orthorhombic TiCoSi (001) surface (Pnma, orthorhombic), 10.3 Å film by rev-vdW-DF2 (remark: doubtful: it includes the strain energy of another functional's geometry) -> surface energy 3.02 J/m2
TiMo (Cmmm), (100) surface, 11.1 Å film by LDA (VWN) (remark: doubtful: it includes the strain energy of another functional's geometry) -> surface energy 2.85 J/m2
tetragonal In (100) surface (I4/mmm, tetragonal), 8.4 Å film by PET-MAD-S 1.6 (machine-learned potential) -> surface energy 0.39 J/m2 [expt.: In (I4/mmm): mean surface energy 0.674 J/m² (high temperature, near melting point)]
trigonal PtPdNi2Si2 (11-20) surface (P3m1, trigonal), 3.9 Å film by LDA -> surface energy 1.80 J/m2
trigonal GaVC2 (11-20) surface (P3m1, trigonal), 6.7 Å film by PET-OMAD-S (machine-learned potential) -> surface energy 1.34 J/m2
monoclinic Hf2WTiC4 (010) surface (C2/m, monoclinic), 7.9 Å film by r2SCAN (remark: doubtful: it includes the strain energy of another functional's geometry) -> surface energy 3.33 J/m2
PbSi2Ge3 (Imm2), (010) surface, 12.2 Å film by PET-OMat-S (machine-learned potential) -> surface energy 0.88 J/m2
BN (F-43m), (110) surface, 10.3 Å film by PBE -> surface energy 2.77 J/m2